one He atom on free-standing monolayer 1T-HfS2 with one S vacancy in the upper face | HSE06-D3(BJ) on r2SCAN+rVV10 geometries (remark: r2SCAN+rVV10 missed its lab check on the few such cases measured; partly strain, at r2SCAN+rVV10's lattice constant) | energy of the penetration transition state with respect to the free gas: 2.22 eV | barrier to pass through the sheet from its physisorption well on the upper side: 2.25 eV
bare Rh(111), surface Rh atom (bonded to 9 Rh, and to O of the adsorbate; level with the adsorbate-free surface's top heavy atom) beside intact adsorbed RuO4, coverage 1.01 per nm² | r2SCAN on r2SCAN+rVV10 geometries (remark: partly dissociated, with a bond stretched by over 18%; at best metastable, as a reacted form is lower) | net Bader charge of the rhodium atom in the ground state: 0.10 e | Bader charge of Rh with the core hole (hole charge included): -0.03 e
reaction CH3C(O)NCH2* + O* → CH3C(O)NCH* + OH* on the Ir(111) surface | RPBE//rev-vdW-DF2 (remark: not checked against measurements) | Δ_rE for separately adsorbed species: 0.45 eV
rutile TiO2 (P42/mnm), Ga on Ti's site, charge +1, spin 1, about Cs symmetry, nucleus: O with 1 Ga at 2.02 Å and 2 Ti at 2.12 to 2.13 Å, with the most spin, mean of 2 alike | HSE | ¹⁷O HFC principal value A_ii (lowest in magnitude): 39.7 MHz | ¹⁷O A-tensor eigenvalue of intermediate magnitude: 40.0 MHz | ¹⁷O A-tensor eigenvalue of largest magnitude: -156 MHz | A_iso^core(¹⁷O): 56.0 MHz
interstitial O at the coincidence interface of tetragonal MoSi2(110) with β-Si3N4(0001), preferred interstitial site, one solute in every 0.53 nm², 3:1 surface cells coincident, 29.9° twist, Si3N4 lattice strained by 3.1% and 2.8% | r²SCAN (remark: not checked against measurements; an idealized interface, with no sites tried inside the Si3N4) | solute segregation energy from a bulk interstitial position in MoSi2 (negative for binding): -4.13 eV
the reactant complex of the gas-phase reaction MoOF4 + Si(OCH3)(OSiH3)3 → MoO(OSi(OSiH3)3)F3 + CH3F, singlet; second reactant: a molecular model of a methoxy group; surface modeled: silica | PBE0-D3(BJ)//ωB97X-D3(BJ) (remark: not checked against measurements) | H_rel (298 K, separated reactants as zero): -68.9 kJ/mol
gas-phase dissociative electron attachment e⁻ + AlMe2(iBu) → AlMe2 + iBu⁻ | ωB97M-V//ωB97X-D3(BJ) (remark: not checked against measurements) | 0 K thermochemical limit for the reaction: 3.40 eV
hexagonal Zr4Al3 (P6/mmm), 0.2 at.% Zr-rich | RPBE + dilute-defect thermodynamics (remark: the same calculation in r2SCAN missed its lab check on diffusion in compounds) | effective activation energy for Al-vacancy-mediated diffusion in the basal plane at 300 °C (formation + migration): 2.12 eV | apparent basal-plane diffusion activation energy at 300 °C, Zr antisite–vacancy complex mechanism, formation plus migration: 2.20 eV | effective E_a of diffusion by the divacancy mechanism at 300 °C, basal plane, sum of formation and migration energies: 5.07 eV
CHOH adsorbed on a (0001) ruthenium surface already carrying 1.3 ethylcyclopentadienyl ligands per square nanometer, surface cell area 1.59 nm² | optB88-vdW//rev-vdW-DF2 (remark: the same calculation in rev-vdW-DF2 missed its lab check on clean surfaces; an adsorbed state may be short-lived; the clean surface's cell may differ in width) | shift in adsorption energy vs. the clean surface (positive if weaker): 0.12 eV
AlMe2Cl adsorbed on Si(100)-(2×1), with one Br on each dimer atom, coverage 0.85 per nm², intact | HSE06-D3//r2SCAN+rVV10 (remark: not checked against measurements; at best metastable, as a reacted form is lower in r2SCAN+rVV10) | ΔE_ads relative to ½ [Al(CH3)2Cl]2(g): 0.19 eV
a-In–Ga–Zn–O with cation ratio In:Ga:Zn = 4:2:3, O atom (neighbours Ga at 1.80 Å (which has 4 O), Ga at 1.83 Å (4 O), In at 2.17 Å (6 O)), undefected host, quenched structure no. 2, broadening width 1 eV, energies corrected to reproduce the experimental peak in ZnO | r2SCAN with a full core hole (remark: such values missed their lab check; a learned potential made the glass) | E_onset (O K-edge, σ = 0.25 Mb): 532.79 eV | centre of gravity of the oxygen K-edge X-ray absorption spectrum over 528–548 eV: 538.87 eV | energy position of peak 1 of 3 in the O K-edge X-ray absorption near-edge structure: 534.7 eV | energy of the 2nd of 3 maxima in the oxygen K-edge X-ray absorption spectrum: 538.3 eV | O K-edge XANES peak position (peak 3 of 3): 546.8 eV
rock-salt magnesium monoxide, Cu_i, defects of charge +1 at 1 × 10²⁰ cm⁻³, no scattering by free electrons or holes | PBEsol (partly with r2SCAN force constants) + T-matrix and Boltzmann transport (remark: the same calculation in r2SCAN missed its lab check on dopants that give free carriers; the defect's scattering is probably a little low; may not be converged in the phonon mesh; rough, as an atom is too loosely held to be harmonic) | κ_lat at room temperature with defect-induced IFC changes alone (defect mass set to zero): 33.5 W/(m·K)